Computed values

VSn2Se6 in R-3 was studied in r²SCAN+D3(BJ) (remark: not the ground state; doubtful), where its bulk modulus equals 37 GPa.
As2 Pd1 in Pnnm was studied in PET-MAD-S 1.6 (machine-learned potential), where its bulk modulus equals 109 GPa.
Within r²SCAN, Cu2 V1 in Immm is found to have a bulk modulus of 183 GPa.
Within GGA-PBEsol, Ni3 Ti2 in C2/m is found to have a bulk modulus of 182 GPa.
Within GGA-PBEsol, Ga2 O3 in R3m is found to have a bulk modulus of 201 GPa. As measured, Ga2 O3 (β, C2/m) has a bulk modulus of 185 GPa (single crystal).
In1 Rh1 Sn1 in Ima2 was studied in r²SCAN, where its bulk modulus equals 112 GPa.
KScSeTe in R3m was studied in GGA-PBEsol, where its bulk modulus equals 38 GPa.
Within GGA-PBEsol, As1 Br2 Sb1 Sr4 in P2/m is found to have a bulk modulus of 27 GPa.
Within GGA-PBEsol, Be1 Sb2 Si1 in I-42d is found to have a bulk modulus of 62 GPa.
Si4 Sr1 Y1 in I-4m2 was studied in HSE, where its bulk modulus equals 73 GPa.
B1 In2 La1 Rh2 in P4/mmm was studied in PET-OMat-S (machine-learned potential), where its bulk modulus equals 105 GPa.
Within HSE, Au1 La2 Sc1 in P4mm (remark: doubtful: it relaxed to a cell whose proportions differ from the given one's by over 8%) is found to have a bulk modulus of 44 GPa.
Within HSEsol, Ag2 Mg1 Si2 Sr1 in P-3m1 is found to have a bulk modulus of 69 GPa.
Al3 B1 P4 in P-4m2 was studied in PET-OMAD-S (machine-learned potential), where its bulk modulus equals 96 GPa.
Cu4 Pb1 S6 Sn1 in Cm was studied in GGA-PBEsol, where its bulk modulus equals 74 GPa.
Within GGA-PBEsol, B4 Ba2 Cu1 Ir2 Rh1 in C222 is found to have a bulk modulus of 92 GPa.
Within HSE, BaPtZnAl2 in I4mm is found to have a bulk modulus of 58 GPa.
Within rigid-ion Morse (force field), SrCoO2 in P3121 is found to have a bulk modulus of 78 GPa.
Within PET-OMAD-S (machine-learned potential), Hg2 Mg1 Se5 Zn2 in Imm2 is found to have a bulk modulus of 54 GPa.
ZnIn2Se4 in R3m was studied in rVV10, where its bulk modulus equals 40 GPa.
Within GGA-PBEsol, SrTiIrGa in F-43m is found to have a bulk modulus of 118 GPa.
Ba2 La1 O6 Pd1 in Fm-3m was studied in MACE-MPA-0 (machine-learned potential), where its bulk modulus equals 101 GPa.
Within GGA-PBEsol, Al4 As3 Bi1 in P-43m is found to have a bulk modulus of 63 GPa.
Ge3 Si1 Zr8 in P422 was studied in MACE-MPA-0 (machine-learned potential), where its bulk modulus equals 116 GPa.
Cu2 Nb1 Ni1 in Pmmn was studied in SevenNet-0 (machine-learned potential) (remark: doubtful: it relaxed to a cell whose proportions differ from the given one's by over 8%), where its bulk modulus equals 180 GPa.
Within GGA-PBEsol, Si2 Sr1 Y1 in Amm2 is found to have a bulk modulus of 65 GPa.
Within GGA-PBEsol, Fe1 Rh4 in I4/m (remark: not the ground state) is found to have a bulk modulus of 257 GPa.
Rh2 Ta1 Zn1 in P4/mmm was studied in PET-MAD-S 1.6 (machine-learned potential), where its bulk modulus equals 194 GPa.
Ag3 In1 La2 in Cm was studied in GGA-PBEsol, where its bulk modulus equals 65 GPa.
Within HSE, C1 Ga1 La3 in Pm-3m is found to have a bulk modulus of 59 GPa.
Within PET-OMat-S (machine-learned potential), Y2AgHgGa4Al2 in C222 is found to have a bulk modulus of 75 GPa.
Bi1 K1 S1 Se1 in Cm was studied in PBE0 (remark: doubtful: the cell is unstable against strain in DFT), where its bulk modulus equals 12 GPa.